- AuGe2K (P4/mmm): evGW@r2SCAN theoretical lowest direct bandgap 1.682 eV
- BaCuIrNi (R3m), +0.8% (0001) biaxial strain: PBEsol lowest q = 0 optical phonon frequency ν_opt (minus sign if imaginary) 47.72 cm^-1
- BaRbSb (P63/mmc): PBEsol (remark: doubtful: the gap is so narrow that the bands may be inverted) directionally averaged hole effective mass (harmonic mean) 0.151 m_0
- GaO3Sc (Pcca): HSE06 unit-cell parameter a 5.119 Å, cell length b 4.918 Å, c-axis lattice parameter 9.269 Å, D_calc 4.630 g cm⁻³, ⟨dNN⟩ 1.863 Å, average bond length from Sc to its 6 closest atoms 2.155 Å